DFT results

GaP (F-43m) with S on 3.12% of the P sites (7.7×10²⁰ cm⁻³) (periodic array of neutral dopants, at the undoped r2SCAN lattice, no spin-orbit coupling) was studied in r2SCAN (remark: not checked against measurements; the sampled k-points may miss some valleys), where its EF − EC equals 0.221 eV.
Cl-doped wurtzite CdSe (P6₃mc) with Cl on 1.39% of the Se sites (2.4×10²⁰ cm⁻³) (periodic array of neutral dopants, at the undoped r2SCAN+rVV10 lattice, no spin-orbit coupling) was studied in LAK on r2SCAN geometries (remark: not checked against measurements), where its EF − EC equals 0.727 eV.
Within LAK on r2SCAN geometries, α-Ga2O3 (R-3c) with Sn on 3.12% of the Ga sites (1.3×10²¹ cm⁻³) (periodic array of neutral dopants, at the undoped r2SCAN lattice, no spin-orbit coupling) (remark: not checked against measurements) is found to have a Fermi energy measured from the bottom of the conduction band in the dopant-free host with as many added electrons and a uniform neutralizing background of 1.261 eV.
C-substituted InN (P63mc, In-site dopant fraction 6.25%, dopant concentration 2.0×10²¹ cm⁻³) (periodic array of neutral dopants, at the undoped r2SCAN lattice, site symmetry m, no spin-orbit coupling) was studied in TASK on r2SCAN geometries (remark: not checked against measurements; the host is distorted throughout the cell; the Fermi level is uncertain), where its EF − EC equals 1.751 eV.
S-substituted AlSb (F-43m, Sb-site dopant fraction 6.25%, dopant concentration 1.1×10²¹ cm⁻³) (periodic array of neutral dopants, at the undoped r2SCAN+rVV10 lattice, no spin-orbit coupling) was studied in TASK on r2SCAN geometries (remark: not checked against measurements; the band is ill-defined, so it's taken as rigid; dopant states pin the Fermi level, so the carrier count is an estimate), where its EF − EC equals 0.258 eV.
Within r2SCAN, Al-site-doped AlP (F-43m) with 3.8×10²⁰ Si atoms per cm³ (1.56% of that sublattice) (periodic array of neutral dopants, at the undoped r2SCAN lattice, no spin-orbit coupling) (remark: not checked against measurements) is found to have a rigid-band Fermi level above the CBM of the pristine host at the same electron density of 0.234 eV and a rigid-band density of states at the Fermi level of the undoped host at the same electron concentration of 2.7e+21 per eV per cm³.
Within HSE06 on r2SCAN geometries, BP (F-43m) with Se on 6.25% of the P sites (2.7×10²¹ cm⁻³) (periodic array of neutral dopants, at the undoped r2SCAN lattice, no spin-orbit coupling) (remark: not checked against measurements) is found to have a rigid-band Fermi level above the CBM of the pristine host at the same electron density of 0.476 eV and a rigid-band density of states at the Fermi level of the undoped host at the same electron concentration of 9.5e+21 per eV per cm³.
Se-doped cubic BN (F-43m) with 6.25% of the N sites substituted (5.3×10²¹ cm⁻³) (periodic array of neutral dopants, at the undoped r2SCAN lattice, no spin-orbit coupling) was studied in TASK on r2SCAN geometries (remark: not checked against measurements), where its Fermi energy measured from the bottom of the conduction band in the dopant-free host with as many added electrons and a uniform neutralizing background equals 1.211 eV.